DFT results

We ran r²SCAN on Y$_4$CuAg (P4/mmm) and found that its average partial charge on yttrium by Bader partitioning is 0.97 e, its average partial charge on copper by Bader partitioning is -1.82 e and its average partial charge on silver by Bader partitioning is -1.73 e.
When Y$_2$MnIr$_3$ (R$\bar{3}$m) is calculated with r²SCAN, the free-carrier plasma energy without interband screening is 3.55 eV, the lowest principal unscreened plasma frequency is 3.48 eV, the lowest plasmon energy is 13.32 eV, the localized surface plasmon resonance quality factor −ε$_1$/ε$_2$ at 633 nm is 0.07, the percentage of solar radiation absorbed by an opaque slab is 40 % and the light transmittance τ$_v$ of a 10 nm layer is 21 %.